DFT results

Crystal	Symmetry	Functional	Volume [Å³ per atom]
BeHfF6 (beryllium hafnium fluoride)	I-4, No. 82	r²SCAN	12.1